Calculated properties

crystal & symmetry & system & functional & remark & result \\
\hline
gaseous Hf(OMe)4(PMe3) & - & name: tetramethoxo(trimethylphosphine)hafnium & ωB97M-V//ωB97X-D3(BJ) & - & P 3p component of the MO emptied upon vertical ionization 36 %; O 2p component of the MO emptied upon vertical ionization 30 %; H 1s component of the MO emptied upon vertical ionization 10 %; C 2p component of the MO emptied upon vertical ionization 9 %; P 3s component of the MO emptied upon vertical ionization 7 %; √⟨r²⟩ of the orbital emptied upon vertical ionization 2.4 Å \\
unsupported (-111) nanosheet comprising 6 cationic layers of m-Hf0.5Zr0.5O2 (P21/c) & - & Hf and Zr in alternate planes, bare, doped with 1 Ba for Hf and 1 O vacancy per 44 Å² cell, dopants in the outermost cation layer & one-shot HSE06 on r2SCAN+rVV10 orbitals and geometries & not checked against measurements & Ba solution energy with rock-salt BaO as the Ba source and monoclinic HfO2 as the sink -1.141 eV per Ba \\
InGaZnO4 & P2/m & Li_Zn–Zn_Ga center, Ga and Zn ordered in rows, charge +1, spin 3/2, about C1 symmetry, nucleus: Ga with 5 O at 1.87 to 2.14 Å, 1.91 Å from the atom with the most spin & r2SCAN on HSE06 geometries & - & net spin within the atom's Voronoi cell -0.011 electrons \\
a-SiO2 functionalized with OH at 4.1 groups/nm² & - & Cl atom (in Cl2Mo; bonded to Mo; Cl-Mo 2.24 Å) of the adsorbed product of the step O-H* + (O)2MoCl3* → (O)3MoCl2* + HCl (earlier: MoCl5 binds at O-H and loses Cl as HCl, then the grafted group loses Cl as HCl to another O-H), coverage 0.69 per nm² & HSE06 ΔSCF on r2SCAN+rVV10 geometries & its lab check passed, but had no case like this; one small patch, and a learned potential made the glass; the surface is metastable, as it has a lower form; the product may have lower forms & EB(Cl 2p3/2) (adsorbate-free surface E_vac = 0, calibrated to one experimental line) 205.50 eV \\
surface reaction SiH2Cl2* → SiHCl2* + H* over MnP-structured RhSi(011), Si-terminated, axes b < a < c, with a preadsorbed F density of 10.1 per nm² & - & 1.58 nm² cell & harmonic transition-state theory on optB88-vdW//rev-vdW-DF2 & the same calculation in rev-vdW-DF2 missed its lab check on clean surfaces' barriers; the layer has a lower arrangement that the search missed; the surface itself rearranges; counts from the reactant's rearranged layer; may include a further rebuilding of the surface; any barrier to entering the layer is left out & decadic logarithm of the reactive sticking coefficient at 300 °C in the absence of blocking by the layer -1.1 \\
the reaction HfCp2Cl* → HfCpCl* + (Cp)* on Hf/N-terminated HfN(100) & - & - & r2SCAN+rVV10//rev-vdW-DF2 & the same calculation in rev-vdW-DF2 missed its lab check & intrinsic activation energy of the surface step, from the adsorbed reactant 0.12 eV \\
α-In2Se3-type monolayer of In2Se2Te (Se-In-Se-In-Te from the bottom) & - & the polar form is the one with its fourfold metal below, in a form with sixfold metals and the middle anion off-centre, on its own relaxed lattice & r2SCAN+rVV10 & not checked against measurements; rough, as the gap is nearly or fully closed & E − E_polar 38.77 meV per 5-atom cell \\
reaction Ru(cymene)(chd)* → Ru(cyclo[C(CH(CH2)(CH3))CHCHC(CH3)CHCH])(chd)* + H* on Ru(10-15) precovered with 0.6 cymene per nm² & - & 1.69 nm² cell, chd: 1,3-cyclohexadiene, cymene: p-cymene & harmonic transition-state theory on RPBE//rev-vdW-DF2 & the search may have missed a lower arrangement of the layer; may be too fast, as any rise to the separated fragments isn't counted & decadic logarithm of the reactive sticking coefficient at 300 °C in the absence of blocking by the layer -4.2 \\
one Ne atom on free-standing pristine monolayer InSe & - & - & r2SCAN+rVV10 & r2SCAN+rVV10 missed its lab check on the few such cases measured & permeation TS energy (gas-phase reference) 2.26 eV; physisorption energy E_phys (negative if exothermic) -0.052 eV; ΔE (in-pore well, vs. free gas) 0.81 eV; permeation barrier from the physisorbed state 2.31 eV; overall translocation barrier relative to the in-pore binding site 1.44 eV \\
the gas-phase ligand exchange MnCp2 + AlH3 → MnHCp + AlH2Cp & - & - & ωB97X-D3(BJ) & a ground state's spin is unsure & entropy of reaction at 298 K and 1 bar 18.2 J/(mol K); ΔZPE of reaction 3.9 kJ mol⁻¹ \\
Si(111), with one H on each top Si atom, then modified (added HCl: 2.6 per nm²) & - & recoil ejection of Si from the surface, kick along the outward normal to the Si atom and not to its ligands, which has 1 Si-Si and 3 Si-Cl bonds to the surface or its ligands and lies 0.82 Å below the highest atom, 1.15 nm² cell at 0 K & r2SCAN molecular dynamics & this method missed its lab check on differences between elements' cohesive energies; may be off, as the trajectory didn't conserve energy well; from the kinematics of one elastic head-on hit from behind, so not a sputtering threshold & lowest helium ion kinetic energy that can impart the threshold recoil 10.6 eV; lowest neon ion kinetic energy that can impart the threshold recoil 4.74 eV; lowest argon ion kinetic energy that can impart the threshold recoil 4.76 eV; lowest krypton ion kinetic energy that can impart the threshold recoil 6.14 eV; lowest xenon ion kinetic energy that can impart the threshold recoil 7.95 eV; minimum incident electron energy to transfer the threshold recoil energy 56.0 keV \\
gaseous SbMe2(OiPr) & - & name: isopropoxodimethylantimony & binary-encounter-Bethe (BEB) theory on G0W0 levels//ωB97X-D3(BJ) & not checked against measurements & Maxwellian electron-impact ionization rate coefficient at Te = 2 eV 6.5e-16 m³/s; Maxwellian electron-impact ionization rate coefficient at Te = 3 eV 4.9e-15 m³/s; Maxwellian electron-impact ionization rate coefficient at Te = 5 eV 3.1e-14 m³/s; Maxwellian electron-impact ionization rate coefficient at Te = 10 eV 1.6e-13 m³/s \\